With HSE06-D3(BJ)//r²SCAN+rVV10 with a CCSD(T) cluster correction, we obtain for the etch step (*N)2(*NH)SiCl + HF(g) + H2O(g) → (*N)2SiClF + *NH2 + H2O(g) (HF breaking the Si-N back bond (to *NH), with H2O as the proton's relay) on Cl/NH-terminated β-Si3N4(0001) (6.0 Cl/nm², 6.0 NH/nm²) (lateral cell size: 1.50 nm²) (remark: not checked against measurements; the path runs on past a lower adduct) a reaction energy (from the separated reactants to the separated products) of 1.51 eV, a reaction energy (from the separated reactants to the adsorbed products, before desorption) of 1.31 eV and a desorption energy of the gaseous product of 0.20 eV. With RPBE//rev-vdW-DF2, we obtain for CHCHCCH(a) → C2H2(a) + CHC(a) at the Al-terminated NiAl(100) surface (remark: not checked against measurements) a reaction energy (each species adsorbed separately) of 0.27 eV. Calculations on the reaction Si-O + NH3 → Si-NH2 + H-O of one molecule with one Si-O bond in amorphous Zn2SiO4 network (for a representative 1.61 Å bond between the Si under attack (bound to 4 O) and the leaving-group O (bound to 1 Si and 2 Zn, at 108° and 143° to the bond)) with r²SCAN on r²SCAN+rVV10 geometries (remark: the same calculation in r2SCAN+rVV10 missed its lab check on reaction energies; a learned potential made the glass; other bonds change too; the search is unsure in glasses with a metal; the attacked bond doesn't fully break) yield a reaction energy (from the free gas and the empty glass, negative if favourable) of 1.62 eV. Calculations on the reaction Si-N + H2S → Si-SH + H-N of one molecule with one Si-N bond in Si40O40N18C10H14 model of amorphous SiOCN with 11 at.% hydrogen (a 1.74 Å bond chosen as representative, with 3 O and 1 N on the attacked Si and 1 H and 2 Si on the leaving N, whose other bonds make 107° and 139° with it) with r²SCAN on r²SCAN+rVV10 geometries (remark: the same calculation in r2SCAN+rVV10 missed its lab check on reaction energies; the glass is a bond-switching model; the attacked bond doesn't fully break) yield a reaction energy (from the free gas and the empty glass, negative if favourable) of 1.79 eV. With optB88-vdW//rev-vdW-DF2, we obtain for cyclo[C(CH2CH3)(SiCl2)CHCHCHCH](ads) → cyclo[C(CH2CH3)(SiCl)CHCHCHCH](ads) + Cl(ads) on Ni/Si-terminated NiSi(010), axes ordered b < a < c (remark: not checked against measurements) a reaction energy (each species adsorbed separately) of -0.12 eV. With rev-vdW-DF2, we obtain for the reaction Mo((CH3)3CN)(N(CH3)2)2* → Mo((CH3)3CN)(N(CH3)2)* + N(CH3)2* on Mo/N-terminated β-Mo2N(001) (remark: this method puts whole depositions too far uphill; the program warned about an electronic state) a reaction energy (each species adsorbed separately) of -0.07 eV. With r²SCAN+rVV10//rev-vdW-DF2, we obtain for CH4(ads) → CH3(ads) + H(ads) on Al/Cu-terminated η2-CuAl(001) in the b < c < a axis setting (remark: not checked against measurements) a reaction energy (each species adsorbed separately) of -0.02 eV. With rev-vdW-DF2//r²SCAN+rVV10, we obtain for the reaction O-SiH2I* + O → O-SiHI* + OH (hydrogen abstraction by a radical; following O-H* + SiH2I2 → O-SiH2I* + HI; the grafted Si is bonded to one O of the surface) on hydroxylated α-cristobalite SiO2(101) (single silanols, 4.9 OH/nm²) (computational cell spanning 1.63 nm^2) (remark: not checked against measurements) a reaction energy (from the separated reactants to the separated products) of -0.83 eV. With r²SCAN+rVV10//rev-vdW-DF2, we obtain for CHCHCHCHC* dissociation to CCHCHCHC* + H* on the RuAl(110) surface exposing both Al and Ru (remark: not checked against measurements; the slab's lower magnetic state isn't used) a reaction energy (each species adsorbed separately) of -0.72 eV. Calculations on the reaction Co(Me-amd)2* → Co(CH3NC(CH3)NCH2)(Me-amd)* + H* on Co/Si-terminated CoSi2(110) (Me-amd: N,N'-dimethylacetamidinate) with rev-vdW-DF2 (remark: this method puts whole depositions too far uphill) yield a reaction energy (each species adsorbed separately) of -0.28 eV. Calculations on the reaction SiBr* + H* → HBr* + Si* on Mo/Si-terminated tetragonal MoSi2(110) with rev-vdW-DF2 (remark: not checked against measurements) yield a reaction energy (each species adsorbed separately) of 0.82 eV. Calculations on the surface reaction NH2NH_ads → NH2N_ads + H_ads on single-crystal Pt(111) with RPBE//rev-vdW-DF2 (remark: not checked against measurements) yield a reaction energy (each species adsorbed separately) of 0.04 eV. Calculations on the reaction Si-CH3 + H2S → Si-SH + CH4 of one molecule with one Si-CH3 bond in organosilicate glass (SiCOH) in porous form (methyl:Si = 2:3, cell formula Si27C18O45H54) (at one 1.84 Å Si–C linkage selected for a low-energy final state, target Si bonded to 3 O and 1 C, leaving C to 3 H and 1 Si, with Si–C–X angles of 109°, 111° and 113°) with rev-vdW-DF2 on r²SCAN+rVV10 geometries (remark: the same calculation in r2SCAN+rVV10 missed its lab check on reaction energies; the glass is a bond-switching model) yield a reaction energy (from the free gas and the empty glass, with the by-product removed to the gas, negative if favourable) of -0.68 eV. With optB88-vdW//rev-vdW-DF2, we obtain for the elementary step Ir(cod)(ads) + O(ads) → Ir(cyclo[CCH2CH2CHCHCH2CH2CH])(ads) + OH(ads) on Ir(100) (cod: 1,5-cyclooctadiene) (remark: this method puts whole depositions too far uphill) a reaction energy (each species adsorbed separately) of -0.08 eV. With RPBE//rev-vdW-DF2, we obtain for the reaction MoO(acac)2(OH)* + H* → MoO(acac)2* + H2O* on Mo(111) (acac: acetylacetonate) (remark: this method puts whole depositions too far uphill; close to its periodic image, so may depend on the cell's size) a reaction energy (each species adsorbed separately) of 0.68 eV. With RPBE//rev-vdW-DF2, we obtain for SiBrN(CH3)2* scission to SiN(CH3)2* + Br* on Si-terminated ZrSi2 (021) (axis convention c < a < b) (remark: not checked against measurements) a reaction energy (each species adsorbed separately) of -0.90 eV.